formula; symmetry; functional; maximum zone-centre vibrational frequency of the computational cell [cm⁻¹]; excess enthalpy over a mechanical mixture of Fm-3m MgSe and Fm-3m CaSe [meV atom⁻¹]
CaMgSe2; P4/mmm; DFT (r2SCAN); 245.1; 69.97